crystal  case  functional  remark  result
an O vacancy near the interface of amorphous Al2O3 on bixbyite In2O3(001)  5.2 Å into the amorphous Al2O3 from interface 1, total charge +2, reaction: H in the O vacancy + H on a nearby anion → the vacancy + H2  r2SCAN + harmonic transition-state theory  one path at one site in one model; only H's modes are counted, with one too many at the saddle; no tunnelling; not checked against measurements  ratio of forward rate constants for H and D, k_f(H)/k_f(D), at 125 °C 2.3; ratio of forward rate constants for H and D, k_f(H)/k_f(D), at 400 °C 1.5; reverse H/D kinetic isotope effect at 125 °C 1.8; reverse H/D kinetic isotope effect at 400 °C 1.5
N(Si)2 dangling-bond defect near the Si(001)/Si2N2O interface  0.9 Å into the amorphous Si2N2O from interface 1, total charge 0, reaction: N-H → bare N + H in a nearby bond  r2SCAN + harmonic transition-state theory  one path at one site in one model; the bonds that change differ from those named; only H's modes are counted; no tunnelling; not checked against measurements  ratio of forward rate constants for H and D, k_f(H)/k_f(D), at 125 °C 3.9; ratio of forward rate constants for H and D, k_f(H)/k_f(D), at 400 °C 2.4; reverse H/D kinetic isotope effect at 125 °C 1.9; reverse H/D kinetic isotope effect at 400 °C 1.6
an O vacancy near the interface of amorphous HfO2 on monolayer MoS2  3.1 Å into the amorphous HfO2 from interface 1, total charge +1, reaction: H in the O vacancy → the vacancy + H on a nearby anion  r2SCAN+rVV10 + harmonic transition-state theory  one path at one site in one model; only H's modes are counted; no tunnelling; not checked against measurements  ratio of forward rate constants for H and D, k_f(H)/k_f(D), at 125 °C 1.7; ratio of forward rate constants for H and D, k_f(H)/k_f(D), at 400 °C 1.5
oxygen vacancy near the a-Al2O3/a-InGaZnO4 interface  2.5 Å into the amorphous InGaZnO4 from interface 2, total charge +1, reaction: H in the O vacancy → the vacancy + H on a nearby anion  r2SCAN + harmonic transition-state theory  one path at one site in one model; an end point may not be fully relaxed; may include a change elsewhere in the stack; more than one step, with one saddle converged; only H's modes are counted, with one too many at the saddle; no tunnelling; not checked against measurements  ratio of forward rate constants for H and D, k_f(H)/k_f(D), at 125 °C 1.1; ratio of forward rate constants for H and D, k_f(H)/k_f(D), at 400 °C 1.1
As dangling bond with one As, one Ga and one In back-bond near the Al2O3/As-terminated In0.5Ga0.5As(001) interface  1.3 Å into the In0.5Ga0.5As from interface 1, the upper As-terminated (001) face of In0.5Ga0.5As against Al2O3, total charge 0, reaction: As-H + H′2 → As-H′ + HH′  r2SCAN + harmonic transition-state theory  one path at one site in one model; only H's modes are counted; no tunnelling; not checked against measurements  ratio of forward rate constants for H and D, k_f(H)/k_f(D), at 125 °C 4.2; ratio of forward rate constants for H and D, k_f(H)/k_f(D), at 400 °C 2.7; reverse H/D kinetic isotope effect at 125 °C 3.2; reverse H/D kinetic isotope effect at 400 °C 2.4
oxygen vacancy near the a-SiO2/a-InGaZnO4 interface  1.6 Å into the amorphous SiO2 from interface 1, total charge 0, reaction: the O vacancy + H2 → 2 H on its cations  r2SCAN + harmonic transition-state theory  one path at one site in one model; the bonds that change differ from those named; may include a change elsewhere in the stack; only H's modes are counted; no tunnelling; not checked against measurements  ratio of forward rate constants for H and D, k_f(H)/k_f(D), at 125 °C 1.4; ratio of forward rate constants for H and D, k_f(H)/k_f(D), at 400 °C 1.7; reverse H/D kinetic isotope effect at 125 °C 2.2; reverse H/D kinetic isotope effect at 400 °C 1.7
oxygen vacancy near the a-HfO2/a-InGaZn4O7 interface  1.8 Å into the amorphous HfO2 from interface 2, total charge +2, reaction: H in the O vacancy + H on a nearby anion → the vacancy + H2  r2SCAN + harmonic transition-state theory  one path at one site in one model; only H's modes are counted; no tunnelling; not checked against measurements  ratio of forward rate constants for H and D, k_f(H)/k_f(D), at 125 °C 3.0; ratio of forward rate constants for H and D, k_f(H)/k_f(D), at 400 °C 2.2
regular Al-O bond near the interface of Al2O3 on GaN(0001)  1.6 Å into the amorphous Al2O3 from interface 1, the Ga face, (0001), of GaN against Al2O3, total charge 0, reaction: Al-O + H2O → Al-OH + H-O  r2SCAN + harmonic transition-state theory  one path at one site in one model; the bonds that change differ from those named; a higher saddle may be missing; more than one step, with one saddle converged; only H's modes are counted; no tunnelling; not checked against measurements  ratio of forward rate constants for H and D, k_f(H)/k_f(D), at 125 °C 1.7; ratio of forward rate constants for H and D, k_f(H)/k_f(D), at 400 °C 1.5; reverse H/D kinetic isotope effect at 125 °C 1.3; reverse H/D kinetic isotope effect at 400 °C 1.3
dangling bond of C3≡Si• type near the SiO2 interface with both polar faces of 4H-SiC (model 3)  0.6 Å into the 4H-SiC from interface 1, the Si face, (0001), of 4H-SiC against SiO2, total charge 0, reaction: Si• + H2 → Si-H + H  r2SCAN + harmonic transition-state theory  one path at one site in one model; the released atom ends up bonded, not free; the reactants have a lower arrangement; only H's modes are counted; no tunnelling; the same calculation in HSE06 missed its lab check  ratio of forward rate constants for H and D, k_f(H)/k_f(D), at 125 °C 3.8; ratio of forward rate constants for H and D, k_f(H)/k_f(D), at 400 °C 2.7
Si dangling bond (back-bonded to two Ge and one O) near the HfO2/SiO2/Si0.75Ge0.25(001) interface with Si0.75Ge0.25 strained to Si  0.4 Å into the Si0.75Ge0.25 from interface 4, the lower (001) face of Si0.75Ge0.25 against SiO2, total charge +1, reaction: Si-H + H on an anion → bare Si + H2  r2SCAN + harmonic transition-state theory  one path at one site in one model; the reactants have a lower arrangement; only H's modes are counted; no tunnelling; the same calculation in HSE06 missed its lab check  ratio of forward rate constants for H and D, k_f(H)/k_f(D), at 125 °C 6.0; ratio of forward rate constants for H and D, k_f(H)/k_f(D), at 400 °C 3.0
normal Hf-O bond near the interface of a-HfO2 on a-In2O3  2.0 Å into the amorphous HfO2 from interface 1, total charge 0, reaction: Hf-O + H2 → Hf-H + H-O  r2SCAN + harmonic transition-state theory  one path at one site in one model; may include a change elsewhere in the stack; only H's modes are counted; no tunnelling; not checked against measurements  ratio of forward rate constants for H and D, k_f(H)/k_f(D), at 125 °C 2.6; ratio of forward rate constants for H and D, k_f(H)/k_f(D), at 400 °C 2.2; reverse H/D kinetic isotope effect at 125 °C 2.8; reverse H/D kinetic isotope effect at 400 °C 2.0
a Si dangling bond (backed by two Si and one O) near the interface of SiO2 on Si0.75Ge0.25(001) strained to Si  0.7 Å into the Si0.75Ge0.25 from interface 2, total charge 0, reaction: Si-H + HF → Si-F + H2  r2SCAN + harmonic transition-state theory  one path at one site in one model; an end point may not be fully relaxed; only H's modes are counted; no tunnelling; not checked against measurements  ratio of forward rate constants for H and D, k_f(H)/k_f(D), at 125 °C 3.1; ratio of forward rate constants for H and D, k_f(H)/k_f(D), at 400 °C 2.2
a Si dangling bond (backed by three N) near the interface of Si3N4 on the polar faces of GaN  1.0 Å into the amorphous Si3N4 from interface 2, the N face, (000-1), of GaN against Si3N4, total charge 0, reaction: Si-H + HF → Si-F + H2  r2SCAN + harmonic transition-state theory  one path at one site in one model; only H's modes are counted; no tunnelling; not checked against measurements  ratio of forward rate constants for H and D, k_f(H)/k_f(D), at 125 °C 2.1; ratio of forward rate constants for H and D, k_f(H)/k_f(D), at 400 °C 1.7; reverse H/D kinetic isotope effect at 125 °C 2.1; reverse H/D kinetic isotope effect at 400 °C 2.0
Si4O5N2/Si(001) interface with a nearby oxygen vacancy  0.3 Å into the amorphous Si4O5N2 from interface 1, total charge 0, reaction: Si-Si + H2 → Si-H + H-Si  r2SCAN + harmonic transition-state theory  one path at one site in one model; only H's modes are counted; no tunnelling; not checked against measurements  ratio of forward rate constants for H and D, k_f(H)/k_f(D), at 125 °C 2.2; ratio of forward rate constants for H and D, k_f(H)/k_f(D), at 400 °C 2.0; reverse H/D kinetic isotope effect at 125 °C 2.4; reverse H/D kinetic isotope effect at 400 °C 1.8
normal Ga-O bond near the interface of a-HfO2 on a-InGa3Zn2O8  2.2 Å into the amorphous InGa3Zn2O8 from interface 1, total charge 0, reaction: Ga-O + H2 → Ga-H + H-O  r2SCAN + harmonic transition-state theory  one path at one site in one model; the bonds that change differ from those named; only H's modes are counted; no tunnelling; not checked against measurements  ratio of forward rate constants for H and D, k_f(H)/k_f(D), at 125 °C 2.4; ratio of forward rate constants for H and D, k_f(H)/k_f(D), at 400 °C 2.1; reverse H/D kinetic isotope effect at 125 °C 3.7; reverse H/D kinetic isotope effect at 400 °C 2.2
SiO2/GaN(1-100) interface with a nearby nitrogen vacancy  3.3 Å into the GaN from interface 1, total charge +2, reaction: H in the N vacancy → the vacancy + H on a nearby anion  r2SCAN + harmonic transition-state theory  one path at one site in one model; only H's modes are counted; no tunnelling; not checked against measurements  ratio of forward rate constants for H and D, k_f(H)/k_f(D), at 125 °C 1.5; ratio of forward rate constants for H and D, k_f(H)/k_f(D), at 400 °C 1.4; reverse H/D kinetic isotope effect at 125 °C 5.0; reverse H/D kinetic isotope effect at 400 °C 2.6
regular Al-O bond near the interface of Al2O3 on Al0.25Ga0.75N(0001)  1.6 Å into the amorphous Al2O3 from interface 1, the Ga face, (0001), of Al0.25Ga0.75N against Al2O3, total charge 0, reaction: among the atoms of Al-O + HF, a step that breaks O-Al, Al-F, O-H and Al-F and forms O-H, O-Al, Al-F and Al-F  r2SCAN + harmonic transition-state theory  one path at one site in one model; a more direct path may be much lower; only H's modes are counted, with one too many at the saddle; no tunnelling; not checked against measurements  ratio of forward rate constants for H and D, k_f(H)/k_f(D), at 125 °C 1.7; ratio of forward rate constants for H and D, k_f(H)/k_f(D), at 400 °C 1.4; reverse H/D kinetic isotope effect at 125 °C 1.6; reverse H/D kinetic isotope effect at 400 °C 1.3
oxygen vacancy near the a-Al2O3/a-In3GaZn2O8 interface  2.4 Å into the amorphous In3GaZn2O8 from interface 2, total charge +1, reaction: H in the O vacancy → the vacancy + H on a nearby anion  r2SCAN + harmonic transition-state theory  one path at one site in one model; may include a change elsewhere in the stack; an end point may not be fully relaxed; only H's modes are counted; no tunnelling; not checked against measurements  ratio of forward rate constants for H and D, k_f(H)/k_f(D), at 125 °C 2.0; ratio of forward rate constants for H and D, k_f(H)/k_f(D), at 400 °C 1.6; reverse H/D kinetic isotope effect at 125 °C 5.6; reverse H/D kinetic isotope effect at 400 °C 2.8
oxygen vacancy near the a-Al2O3/a-InGa3Zn2O8 interface  2.6 Å into the amorphous InGa3Zn2O8 from interface 1, total charge +1, reaction: H in the O vacancy → the vacancy + H on a nearby anion  r2SCAN + harmonic transition-state theory  one path at one site in one model; only H's modes are counted; no tunnelling; not checked against measurements  ratio of forward rate constants for H and D, k_f(H)/k_f(D), at 125 °C 1.9; ratio of forward rate constants for H and D, k_f(H)/k_f(D), at 400 °C 1.6
dangling-bond center P2O≡In• near the interface between HfO2 and an In-terminated InP(001) substrate  0.9 Å into the InP from interface 2, the lower cation-terminated (001) face of InP against HfO2, total charge +1, reaction: In-H + H in a bond of the channel → bare In + H2  r2SCAN + harmonic transition-state theory  one path at one site in one model; the bonds that change differ from those named; the reactants have a lower arrangement; only H's modes are counted; no tunnelling; not checked against measurements  ratio of forward rate constants for H and D, k_f(H)/k_f(D), at 125 °C 2.4; ratio of forward rate constants for H and D, k_f(H)/k_f(D), at 400 °C 1.8
oxygen vacancy near the a-ZrO2/a-Al2O3 interface  0.1 Å into the amorphous Al2O3 from interface 1, total charge +2, reaction: H in the O vacancy + H on a nearby anion → the vacancy + H2  r2SCAN + harmonic transition-state theory  one path at one site in one model; only H's modes are counted, with one too many at the saddle; no tunnelling; not checked against measurements  ratio of forward rate constants for H and D, k_f(H)/k_f(D), at 125 °C 1.7; ratio of forward rate constants for H and D, k_f(H)/k_f(D), at 400 °C 1.4; reverse H/D kinetic isotope effect at 125 °C 1.3; reverse H/D kinetic isotope effect at 400 °C 1.3
O-vacancy defect close to the Al2O3-on-GaAs(001) interface (GaAs termination: Ga)  0.1 Å into the amorphous Al2O3 from interface 1, the upper cation-terminated (001) face of GaAs against Al2O3, total charge +1, reaction: H in the O vacancy → the vacancy + H on a nearby anion  r2SCAN + harmonic transition-state theory  one path at one site in one model; only H's modes are counted; no tunnelling; not checked against measurements  ratio of forward rate constants for H and D, k_f(H)/k_f(D), at 125 °C 1.7; ratio of forward rate constants for H and D, k_f(H)/k_f(D), at 400 °C 1.5
near-interface Ge dangling bond with three O back-bonds at GeO2/Ge(111)  5.9 Å into the amorphous GeO2 from interface 2, total charge 0, reaction: Ge• + H2 → Ge-H + H  r2SCAN + harmonic transition-state theory  one path at one site in one model; only H's modes are counted; no tunnelling; not checked against measurements  ratio of forward rate constants for H and D, k_f(H)/k_f(D), at 125 °C 4.1; ratio of forward rate constants for H and D, k_f(H)/k_f(D), at 400 °C 2.7; reverse H/D kinetic isotope effect at 125 °C 1.7; reverse H/D kinetic isotope effect at 400 °C 1.6
Si dangling bond with two Si and one O back bonds near the Si(001)/SiO2 interface  1.2 Å into the Si from interface 1, total charge 0, reaction: Si• + NH3 → Si-NH2 + H  r2SCAN + harmonic transition-state theory  one path at one site in one model; the released atom ends up bonded, not free; an end point may not be fully relaxed; more than one step, with one saddle converged; only H's modes are counted, with one too many at the saddle; no tunnelling; not checked against measurements  ratio of forward rate constants for H and D, k_f(H)/k_f(D), at 125 °C 1.0; ratio of forward rate constants for H and D, k_f(H)/k_f(D), at 400 °C 1.0
O vacancy near the interface of SiO2 on relaxed Si0.25Ge0.75(001)  0.1 Å into the Si0.25Ge0.75 from interface 1, total charge 0, reaction: Si-Si + H2 → Si-H + H-Si  r2SCAN + harmonic transition-state theory  one path at one site in one model; the reactants have a lower arrangement; only H's modes are counted; no tunnelling; not checked against measurements  ratio of forward rate constants for H and D, k_f(H)/k_f(D), at 125 °C 2.9; ratio of forward rate constants for H and D, k_f(H)/k_f(D), at 400 °C 2.3
ordinary oxygen site in the vicinity of the interface of amorphous HfO2 on amorphous In3GaZn2O8  2.5 Å into the amorphous In3GaZn2O8 from interface 1, total charge +1, reaction: O-H → H on another O, sought towards the channel's middle  r2SCAN + harmonic transition-state theory  one path at one site in one model; only H's modes are counted; no tunnelling; not checked against measurements  ratio of forward rate constants for H and D, k_f(H)/k_f(D), at 125 °C 3.4; ratio of forward rate constants for H and D, k_f(H)/k_f(D), at 400 °C 2.2; reverse H/D kinetic isotope effect at 125 °C 3.0; reverse H/D kinetic isotope effect at 400 °C 2.0
a regular Zn-O bond near the interface of amorphous Al2O3 on amorphous InGaZn4O7  0.1 Å into the amorphous InGaZn4O7 from interface 2, total charge 0, reaction: Zn-O + H2 → Zn-H + H-O  r2SCAN + harmonic transition-state theory  one path at one site in one model; only H's modes are counted; no tunnelling; not checked against measurements  ratio of forward rate constants for H and D, k_f(H)/k_f(D), at 125 °C 2.1; ratio of forward rate constants for H and D, k_f(H)/k_f(D), at 400 °C 1.9; reverse H/D kinetic isotope effect at 125 °C 2.7; reverse H/D kinetic isotope effect at 400 °C 2.1
Si dangling bond (Si_2O≡Si•) near the interface of the HfO2/SiO2 stack with Si(001) (model 2)  0.5 Å into the Si from interface 1, the upper (001) face of Si against SiO2, total charge +1, reaction: Si-H + H on an anion → bare Si + H2  r2SCAN + harmonic transition-state theory  one path at one site in one model; the reactants have a lower arrangement; only H's modes are counted; no tunnelling; the same calculation in HSE06 missed its lab check  ratio of forward rate constants for H and D, k_f(H)/k_f(D), at 125 °C 4.6; ratio of forward rate constants for H and D, k_f(H)/k_f(D), at 400 °C 2.7
Si dangling bond back-bonded to two Si and one O near the interface of the Hf0.5Zr0.5O2/SiO2/Si(001) stack  0.6 Å into the Si from interface 1, the upper (001) face of Si against SiO2, total charge 0, reaction: Si• + H2 → Si-H + H  r2SCAN + harmonic transition-state theory  one path at one site in one model; the released atom ends up bonded, not free; only H's modes are counted; no tunnelling; the same calculation in HSE06 missed its lab check  ratio of forward rate constants for H and D, k_f(H)/k_f(D), at 125 °C 4.7; ratio of forward rate constants for H and D, k_f(H)/k_f(D), at 400 °C 2.9; reverse H/D kinetic isotope effect at 125 °C 3.6; reverse H/D kinetic isotope effect at 400 °C 2.2
V_S near the a-HfO2/1L-WS2 interface  1.5 Å into the monolayer WS2 from interface 1, total charge 0, reaction: the S vacancy + H2 → 2 H on its cations  r2SCAN+rVV10 + harmonic transition-state theory  one path at one site in one model; only H's modes are counted; no tunnelling; not checked against measurements  ratio of forward rate constants for H and D, k_f(H)/k_f(D), at 125 °C 1.5; ratio of forward rate constants for H and D, k_f(H)/k_f(D), at 400 °C 1.6; reverse H/D kinetic isotope effect at 125 °C 1.2; reverse H/D kinetic isotope effect at 400 °C 1.2
regular O atom near the interface of amorphous Al2O3 on ZnO(11-20)  2.3 Å into the amorphous Al2O3 from interface 2, total charge +1, reaction: O-H → H on another O, sought towards the channel's middle  r2SCAN + harmonic transition-state theory  one path at one site in one model; an end point may not be fully relaxed; only H's modes are counted, with one too many at the saddle; no tunnelling; not checked against measurements  ratio of forward rate constants for H and D, k_f(H)/k_f(D), at 125 °C 1.1; ratio of forward rate constants for H and D, k_f(H)/k_f(D), at 400 °C 1.1; reverse H/D kinetic isotope effect at 125 °C 1.2; reverse H/D kinetic isotope effect at 400 °C 1.1